{"formula": "SbAsS₃ (1 0 1)", "sg": "Pnma, #62", "xc": "r2SCAN+rVV10", "surface energy σ [J/m2]": 0.25}
{"formula": "Sr2Co2ScN3", "sg": "Pmc21", "xc": "r2SCAN", "maximum atomic magnetic moment μ_max [μ_B]": 1.39, "μ_0M [T]": 0.00, "magnetic energy difference ΔE = E_other − E_FM (lowest-energy other order) [meV per magnetic atom]": -341}
{"formula": "lithium orthoplumbate (Li₄PbO₄)", "sg": "Cmcm, #63", "xc": "r2SCAN", "high-frequency dielectric constant ε_∞ (r2SCAN)": 3.68}
{"formula": "Ba₂GeS₄", "sg": "Pnma, #62", "xc": "r2SCAN", "magnetization M [μ_B/atom]": 0.00}
{"formula": "Si₂O₃F₂", "sg": "P6mm, #183", "xc": "HSE06", "theoretical E_g (direct) [eV]": 7.54}
{"formula": "vanadium dioxide(M1)", "sg": "P2₁/c, #14", "case": "bands: r2scan, kelvin: 600", "xc": "r2SCAN+DMFT on the frontier bands at 600 K, paramagnetic", "paramagnetic band gap from DMFT on the frontier bands [eV]": 1.3, "lasting local magnetic moment from dynamical mean-field theory for the frontier bands [μ_B]": 1, "observed": "VO2 (monoclinic M1, P21/c): optical gap = 0.6 eV (insulating phase)"}
{"formula": "FeSiO3", "sg": "C2/c", "xc": "r2SCAN+U", "shear modulus μ [GPa]": 40, "Young's modulus [GPa]": 104, "observed": "FeSiO3 (ferrosilite, orthorhombic pyroxene): shear modulus = 52 GPa (298 K, isotropic average)"}
{"formula": "PtFe₃N (1 1 0)", "sg": "Pm3̄m, #221", "xc": "r2SCAN", "work function Φ [eV]": 3.77}
{"formula": "Al4Ge3SiSe4", "sg": "Pm", "xc": "the RPA on a reaction (on r2SCAN's orbitals)", "reaction energy ΔE_r for liberating Se(s) at the RPA level [eV per Se atom]": 1.96}
{"formula": "Ti2SnO4", "sg": "Cmmm", "xc": "r2SCAN+U+rVV10", "volume per atom [Å³/atom]": 13.0}
{"formula": "Ti₅Pb₉O₂₈", "sg": "Cmmm, #65", "xc": "r2SCAN+U+rVV10", "theoretical band gap E_g [eV]": 0.00}
{"formula": "Ni2NbSi", "sg": "R-3m", "xc": "r2SCAN", "formation enthalpy [eV per atom]": -0.54}